DFT results

formula; symmetry; system; theory; remark; result; measured
hexagonal LiIO₃; -; biaxially strained by +1% in the (0001) plane; DFT (PBE); -; out-of-plane strain ε⊥ for the (0001) orientation -0.067 %; -
Si₅C₇; Cm; biaxially strained by +1% in the (010) plane; r2SCAN meta-GGA; -; atomic volume 11 Å³/atom; -
AlB7Sb8; P-6m2; -; PBE+D3(BJ); -; electronic density of states near the Fermi level (within about 0.4 eV) 0.318 states/eV per atom; -
Ta₃Nb₃C₂N₄; Cm; under an applied pressure of 7.5 GPa; PET-MAD-S 1.6 (machine-learned potential); -; atomic volume 11 Å³/atom; -
ZrTi3Si4; Pm; -; DFT (PBE); -; Zr-site bond length averaged over the 7 nearest neighbours 2.721 Å; -
InGaAlSb₃; P3m1; -; DFT (PBEsol); -; bulk modulus B 49 GPa; -
PbSrTi2O6; Fm-3m; -; DFT (PBE); doubtful; mh* (harmonic average over directions) 1.040 m₀; -
antifluorite Mg₂C; -; under uniaxial strain of -3.6% in the [001] direction; DFT (PBEsol); -; "mass density 2.615 g/cm³; mean nearest-neighbor separation 2.322 Å; min. C–1NN distance 2.322 Å; longest C bond length in the first coordination shell 2.322 Å; ⟨ε⊥⟩ 0.061 %"; unstrained Mg2C (cubic, Fm-3m): density = 2.503 g/cm³
ZrSiC2; P3m1; -; DFT (PBEsol); -; atomic volume 13 Å³/atom; -
Ga₃As₂P; I4̄m2; -; DFT (PBE); -; "second-order elastic constant C33 107.5 GPa; second-order elastic constant C44 54.97 GPa; VRH Poisson's ratio 0.227; Vickers hardness (empirical model) 6.647 GPa; isotropic aggregate VP 5.120 km s⁻¹; isotropic aggregate VS 3.043 km s⁻¹"; -
FeIr₂Sn₃; Cmmm; lattice fixed to that of FeCo₂Sn₃; DFT-LDA; -; total magnetic moment per atom 0.2 μ_B/atom; -
GaAl2P2N; Imm2; -; PET-OMat-S (machine-learned potential); -; "isotropic shear modulus μ (Hill approximation) 57.18 GPa; E_Hill 144.0 GPa"; -